Calculated properties

At the PBE level, CaClF (P4/nmm) (biaxially strained by +0.75% in the (001) plane) shows a me* of 0.70 m_0.
At the r²SCAN+SOC level, HfO5W (I4mm) (at 20 GPa) shows an average volume per atom of 13.9 Å3/atom.
At the PET-OMat-S (machine-learned potential) level, Cd5S2Se2Te (I-4m2) shows an elastic stiffness coefficient c44 of 21.95 GPa.
According to PBE, InLi2Pd (F-43m) (-1% axial strain in the [111] direction) has an average volume per atom of 16.4 Å3/atom.
According to PBE, Ta8C3N5 (Pmmm) (Pmmm order with 54% unlike pairs) has an average volume per atom of 11.0 Å3/atom.
At the PBEsol level, BaPbS2 (R-3m) (-3% axial strain in the [11-20] direction) shows a strain energy of 4.518 meV/atom and a uniaxial stress (tension positive) of -1.639 GPa.
At the PBEsol level, GaN2Y (R-3m) shows an average volume per atom of 11.8 Å3/atom.
At the PBE level, Se4Ta3 (C2/m) shows a ρ_calc of 10.22 g/cc, a mean NN distance of 2.611 Å, an a-axis length of 14.20 Å, a b of 3.368 Å, a lattice constant c of 6.392 Å and a β (conventional cell) of 114.1 deg.